Q: What does r²SCAN+D4 give for Al1 Cu1 F7 Ga1 in Cc?
A: The ρ_calc is 4.07 g/cm3 and the energy relative to competing phases is 83 meV per atom.

Task: estimate the r²SCAN+U result for Bi1 O12 Tb1 V2 W2 in P2₁ (temperature: 300).
Answer: Γ_4ph/Γ_total of heat-carrying phonons at 300 K (r2SCAN+U, BTE) 7.1 % and r2SCAN+U BTE phonon MFP at 50% thermal conductivity accumulation at 300 K 41.9 nm

Q: What does Boltzmann equation in PET-MAD, on a structure that the potential relaxed and DFT didn't give for K1 O12 Pb4 V3 in P6₃ (temperature: 300)?
A: The mode-averaged relative phonon linewidth ⟨Γ/ω⟩ (MLFF + BTE, 300 K) is 14.69 %.

Task: estimate the DFT-HSE06 result for S1 Sc1 Se1 in P1̄.
Answer: theoretical min. direct gap 1.99 eV and theoretical band gap in the presence of spin-orbit coupling 1.93 eV